DFT results

Formula	Space group	Functional	Result
V₆MnFe	I4/mmm, No. 139	DFT-r2SCAN	partial DOS of V 3d states at EF per eV and V atom 0.65; partial DOS of Mn 3d states at EF per eV and Mn atom 0.46; partial DOS of Fe 3d states at EF per eV and Fe atom 0.37
ScCuSn	P6₃mc, No. 186	DFT-r2SCAN	magnitude of CQ(Cu) 1.89 MHz; position of the highest-frequency peak in the copper NQR spectrum 0.943 MHz; Sn-site Vzz 6.82 ×10²¹ V/m²; EFG asymmetry (Sn) 0.00
CuSbSe	P2₁3, No. 198	DFT-r2SCAN	g(EF) 0.53 per eV per atom
Ca₂ZrIr₄Ga₃	P4̄m2, No. 115	DFT-r2SCAN	interband contribution to ε2 at 3 eV 15; interband contribution to ε2 at 5 eV 6.8
Ca₂Rh₃Si	P6₃/mmc, No. 194	DFT-r2SCAN	minimum rhodium–silicon bond distance d_min 2.51 Å; nearest-neighbour Ca–Ca distance 2.86 Å
CuCrTiS₄	P2/m, No. 10	DFT-r2SCAN	formation enthalpy -1.07 eV atom⁻¹
Ca3Ag4Al2	C2/m	DFT-r2SCAN	bare conduction-electron plasma energy Ep 3.78 eV; minimum Drude plasma frequency over polarization directions 3.02 eV; lowest plasmon frequency 11.08 eV; Q_LSP (−ε′/ε″) at 633 nm 0.70; total solar absorptance of an opaque surface 30 %; fraction of daylight transmitted by a 10-nm-thick film 29 %
InGaS2	C2/c	DFT-HSE06	calculated band gap Eg 0.96 eV
Sr₃Ca₆Mg	P2₁/m, No. 11	DFT-r2SCAN	Mg-site Vzz -0.45 ×10²¹ V/m²; EFG asymmetry (Mg) 0.51; magnitude of CQ(Mg) 2.18 MHz; position of the highest-frequency peak in the magnesium NQR spectrum 0.626 MHz
Zr₂NbAu	P4/mmm, No. 123	DFT-r2SCAN	g(EF) 0.94 per eV per atom
CsTlPbF4	I4mm	DFT-r2SCAN	calculated band gap Eg 3.29 eV
Y₄ZnSi₃	Pmm2, No. 25	DFT-r2SCAN	Y 4d orbital occupancy per atom 2.2; mean energy of the filled yttrium 4d states measured from the Fermi level -1.92 eV; Zn 3d orbital occupancy per atom 9.9; mean energy of the filled zinc 3d states measured from the Fermi level -7.25 eV; Si 3p orbital occupancy per atom 3.1; mean energy of the filled silicon 3p states measured from the Fermi level -2.75 eV
Zn₄MnS₅	Cm, No. 8	DFT-r2SCAN	spacing between the uppermost valence band and the next one of like spin 0.01 eV
Ag₂Te₄O₁₁	P1̄, No. 2	DFT-r2SCAN	conduction-band effective mass 1.10 m₀
BaSrGa4O8	P-31m	DFT-r2SCAN	Ba 5p orbital occupancy per atom 5.9; occupied Ba 5p band centre relative to the VBM -10.76 eV; Ga 4s orbital occupancy per atom 0.5; occupied Ga 4s band centre relative to the VBM -5.35 eV; Ga 4p orbital occupancy per atom 0.8; occupied Ga 4p band centre relative to the VBM -3.02 eV
Mo₅Cr₁₁	Pm, No. 6	DFT-r2SCAN	magnetization 0.006 T; spin polarisation at the Fermi level 0.0 %
dipotassium triselenide	Cmc2₁, No. 36	DFT-HSE06	calculated band gap Eg 1.50 eV
Np(PO4)F2	Pmmn	r²SCAN+rVV10	minimum phosphorus–oxygen bond distance d_min 1.52 Å; minimum neptunium–fluorine bond distance d_min 2.00 Å
MgIrPdZn	Pmmm, No. 47	DFT-r2SCAN	44 component of the elastic stiffness tensor in Voigt notation 57.6 GPa; 55 component of the elastic stiffness tensor in Voigt notation 93.1 GPa; 66 component of the elastic stiffness tensor in Voigt notation 104 GPa
Ca₂Rh₂CuSi₃	Amm2, No. 38	DFT-r2SCAN	modulus of rigidity (G) 65.0 GPa; elastic modulus 164 GPa; ν 0.26; ρ 5.12 g/cm3; bulk modulus under hydrostatic loading 113 GPa; universal elastic anisotropy index 0.13
NaBaAgGeS₄	I4̄, No. 82	DFT-r2SCAN	mean net atomic charge of Na from Bader analysis 0.85 e; mean net atomic charge of Ag from Bader analysis 0.39 e; mean net atomic charge of Ba from Bader analysis 1.53 e; mean net atomic charge of Ge from Bader analysis 1.44 e; mean net atomic charge of S from Bader analysis -1.05 e
La2Mn2O3Se2	I4/mmm	r²SCAN shifted to the HSE06 gap	calculated blueshift of the absorption onset from the bandgap 0.58 eV; E_onset (direct absorption, α = 10/μm) 3.53 eV; optical absorption coefficient for vertical transitions at a wavelength of 589 nm 0.00 per μm; η_max of an ideal 0.5 μm thick solar cell (direct transitions only) 2.6 %
Ti2RuAl	P4/mmm	DFT-r2SCAN	Ti 3d orbital occupancy per atom 2.9; mean energy of the filled titanium 3d states measured from the Fermi level -2.37 eV; Ru 4d orbital occupancy per atom 7.3; mean energy of the filled ruthenium 4d states measured from the Fermi level -3.35 eV; Al 3p orbital occupancy per atom 2.5; mean energy of the filled aluminum 3p states measured from the Fermi level -3.33 eV
RaPbTeO₆	P312, No. 149	r²SCAN shifted to the HSE06 gap	E_onset (direct absorption, α = 1/μm) 3.87 eV; calculated blueshift of the absorption onset from the bandgap 0.68 eV; E_onset (direct absorption, α = 10/μm) 4.28 eV; optical absorption coefficient for vertical transitions at a wavelength of 589 nm 0.00 per μm; η_max of an ideal 0.5 μm thick solar cell (direct transitions only) 0.5 %
Rb₂PbSn₂Se₄	C2/m, No. 12	r²SCAN+rVV10	me* (DOS) 0.75 m₀; CB effective density of states at room temperature 1.6e+19 per cm³; energy offset of the second conduction band from the first 0.44 eV; mh 0.51 m₀; valence-band density-of-states effective mass 2.6 m₀; VB effective density of states at room temperature 1.1e+20 per cm³
KCd2Zn2P3	R-3m	DFT-r2SCAN	total solar absorptance of an opaque surface 67 %; fraction of daylight transmitted by a 10-nm-thick film 52 %; hyperbolic bandwidth 0.00 eV; ⟨ε2^inter⟩ (800–2500 nm) 1.8
K₂AcIrO₆	C2/m, No. 12	DFT-r2SCAN	largest magnetic moment from the spin density integrated over an atomic sphere 0.71 μ_B
Cs2Tl3Pb	C2/c	DFT-r2SCAN	mean net atomic charge of Cs from Bader analysis 0.69 e; mean net atomic charge of Tl from Bader analysis -0.32 e; mean net atomic charge of Pb from Bader analysis -0.44 e
Ba₂Ag₄Au₃In	P4̄m2, No. 115	DFT-r2SCAN	11 component of the elastic stiffness tensor in Voigt notation 69.4 GPa; 12 component of the elastic stiffness tensor in Voigt notation 43.6 GPa; 13 component of the elastic stiffness tensor in Voigt notation 58.5 GPa; 33 component of the elastic stiffness tensor in Voigt notation 88.0 GPa; 44 component of the elastic stiffness tensor in Voigt notation 13.4 GPa; 66 component of the elastic stiffness tensor in Voigt notation 13.3 GPa
Ru₂PtAl₃	P4/mmm, No. 123	DFT-r2SCAN	density of states at the Fermi energy including spin-orbit interaction 0.39 per eV per atom; cohesion energy calculated with SO coupling 5.57 eV atom⁻¹
Tl₂Au₂PuSe₄	C2/m, No. 12	r²SCAN+rVV10	average Bader volume of Tl 29.1 Å3; average Bader volume of Au 21.7 Å3; average Bader volume of Pu 19.4 Å3; average Bader volume of Se 27.4 Å3
Rb₂Zn₂Si₈O₁₉	C2, No. 5	r²SCAN shifted to the HSE06 gap	zero-frequency electronic refractive index 1.56; ion-clamped dielectric constant 2.42; real part of the complex refractive index at 589 nm 1.57; static electronic birefringence 0.009; birefringence Δn at 589 nm 0.009; Abbe number 77